Within rev-vdW-DF2, the reaction Al(N(CH3)2)3* + CuI* → Al(N(CH3)2)3I* + Cu* on Al/Cu-terminated η2-CuAl(001) (axes b < c < a) (remark: the barrier may be too low, as DFT didn't follow the whole path) is found to have a Cu-I distance in the transition state (breaking bond) of 3.40 Å, a Al-I distance in the transition state (forming bond) of 2.71 Å, a magnitude of the transition state's imaginary frequency (rigid slab) of 20 cm-1, a net Bader charge on the adsorbate in the transition state of -1.57 e and a zero-point correction to the forward barrier of 0.02 eV.